Calculated properties

monoclinic RbThSe2Cl (No. 11) was studied in r²SCAN+rVV10, where its effective mass of electrons equals 1.10 m_0. Within DFT (r2SCAN), orthorhombic FeCo5Ga6 (No. 71) is found to have a worst-axis ρ_0λ of 26.7 ×10⁻¹⁶ Ω m². Within r²SCAN shifted to the HSE06 gap, tetragonal KAgAu2F8 (No. 82) is found to have a refractive index for 589 nm light polarised normal to the c axis of 2.08 and a n (E ∥ c, λ = 589 nm) of 1.56. Within r²SCAN+rVV10, hexagonal Ba2Mn2Bi2O (No. 194) is found to have a net magnetization of 0.0 μB per atom. Within r²SCAN+rVV10, hexagonal W2TeSe3 (No. 187) is found to have a m_h (∥ ab) of 0.60 m_0. hexagonal Sr2Au2SbAs (No. 187) was studied in r²SCAN+rVV10, where its real part of the dielectric function at 633 nm equals 20 and its imaginary dielectric function ε_2(633 nm) equals 16. Within DFT (r2SCAN), cubic MgHfNiPt (No. 216) is found to have a mean atomic volume of 16 Å^3/atom. Within DFT (r2SCAN), monoclinic MgAl6O10 (No. 8) is found to have an effective mass of electrons of 0.65 m_0. Within r²SCAN+rVV10, monoclinic C3H5KO4 (No. 14) is found to have a calculated band gap E_g of 5.6 eV. trigonal TeS2 (No. 164) was studied in r²SCAN+rVV10, where its average atomic basin volume of tellurium from Bader analysis equals 19.7 Å^3 and its average atomic basin volume of sulfur from Bader analysis equals 27.0 Å^3. Within DFT (r2SCAN), CaCuF5 (P21/c) is found to have a valence-band separation E_v1 − E_v2 within the VBM spin channel of 0.00 eV. ZrNi3P2 (C2/m) was studied in DFT (r2SCAN), where its DOS at E_F equals 0.48 per eV per atom. Within DFT (r2SCAN), tetragonal ScMnPt6 (No. 123) is found to have an intraband plasma frequency of 5.08 eV, a root mean square (RMS) electron velocity on the Fermi surface of 4.35 ×10⁵ m/s, a product of electrical resistivity ρ and carrier mean free path λ of 9.21 ×10⁻¹⁶ Ω m², a smallest principal plasma frequency of 4.65 eV, a maximum plasma energy ħω_p of 5.28 eV and a ρλ product along the best axis of 8.78 ×10⁻¹⁶ Ω m². tetragonal Rb4VSe4 (No. 137) was studied in r²SCAN+rVV10, where its hull distance equals 0.0 meV/atom, its atomisation energy per atom equals 3.38 eV per atom and its crystallographic density D_x equals 3.68 g/cm3. tetragonal RhSnSbO6 (No. 102) was studied in DFT (r2SCAN), where its B_0 equals 223 GPa. Within DFT (r2SCAN), LaFeGa4 (Pmma) is found to have a largest magnetic moment from the spin density integrated over an atomic sphere of 1.90 μ_B.